{"formula": "HfSn3O8", "sg": "P-4m2", "xc": "GGA-PBEsol", "remark": "doubtful: it includes the strain energy of another functional's geometry", "formation energy [eV atom⁻¹]": -2.2}
{"formula": "InAlO3", "sg": "Pm-3m", "xc": "GGA-PBE", "formation energy [eV atom⁻¹]": -1.8}
{"formula": "Sm2Co3Al9", "sg": "Cmcm", "xc": "GGA-PBE", "formation energy [eV atom⁻¹]": -0.5}
{"formula": "ZrTiS2Se2", "sg": "P-3m1", "xc": "GGA-PBEsol", "remark": "doubtful: it includes the strain energy of another functional's geometry", "formation energy [eV atom⁻¹]": -1.3}
{"formula": "Nb4V2C3", "sg": "C2/m", "xc": "r²SCAN", "formation energy [eV atom⁻¹]": -0.6}
{"formula": "W3MoO12", "sg": "P4/mmm", "xc": "GGA-PBEsol", "formation energy [eV atom⁻¹]": -2.1}
{"formula": "ReSSe", "case": "sheet", "xc": "MACE-MPA-0 (machine-learned potential)", "formation energy [eV atom⁻¹]": -0.4}
{"formula": "Ti3Mo3C2O4", "sg": "P-3m1", "xc": "vdW-DF-C09", "remark": "doubtful: it includes the strain energy of another functional's geometry", "formation energy [eV atom⁻¹]": -1.2}
{"formula": "SnTiO3", "sg": "Imma", "xc": "LDA", "remark": "doubtful: it includes the strain energy of another functional's geometry", "formation energy [eV atom⁻¹]": -2.5}
{"formula": "Sr2HfZrO6", "sg": "Pmm2", "xc": "GGA-PBE", "remark": "doubtful: it includes the strain energy of another functional's geometry", "formation energy [eV atom⁻¹]": -3.3}
{"formula": "Pd3Ag2CuSn2", "sg": "Pmm2", "xc": "GGA-PBEsol", "formation energy [eV atom⁻¹]": -0.3}
{"formula": "BaMgF4", "sg": "Pmn2_1", "xc": "GGA-PBE", "formation energy [eV atom⁻¹]": -3.5}
{"formula": "AgInPCl", "sg": "P-6m2", "xc": "SevenNet-0 (machine-learned potential)", "formation energy [eV atom⁻¹]": 0.0}
{"formula": "Mo3Al5", "sg": "P4/mmm", "xc": "r²SCAN", "formation energy [eV atom⁻¹]": -0.2}
{"formula": "TaHfN2", "sg": "P3m1", "xc": "SevenNet-0 (machine-learned potential)", "formation energy [eV atom⁻¹]": -1.1}
{"formula": "Hf3Nb2N5", "sg": "R-3m", "xc": "PET-OMat-S (machine-learned potential)", "formation energy [eV atom⁻¹]": -1.5}
{"formula": "Ba2FeVO6", "sg": "P4/mmm", "xc": "LDA", "formation energy [eV atom⁻¹]": -3.0}
{"formula": "MgSnN2", "sg": "Ima2", "xc": "MACE-MPA-0 (machine-learned potential)", "formation energy [eV atom⁻¹]": 0.0}
{"formula": "SrIBr", "sg": "P4/nmm", "xc": "PET-OMat-S (machine-learned potential)", "formation energy [eV atom⁻¹]": -2.0}
{"formula": "ordered GeS0.5Se0.5", "sg": "P4/nmm", "xc": "LDA", "formation energy [eV atom⁻¹]": -0.3}
{"formula": "InAlSe3", "sg": "P6_3/mmc", "xc": "SevenNet-0 (machine-learned potential)", "formation energy [eV atom⁻¹]": -0.6}
{"formula": "ordered Sn0.5Si0.5Se2", "sg": "P2", "xc": "GGA-PBE", "formation energy [eV atom⁻¹]": -0.3}
{"formula": "IrNi3Si4", "sg": "Pm", "xc": "SevenNet-l3i5 (machine-learned potential)", "formation energy [eV atom⁻¹]": -0.6}
{"formula": "Mo3CoPt2Si3", "sg": "P3m1", "xc": "GGA-PBE", "formation energy [eV atom⁻¹]": -0.2}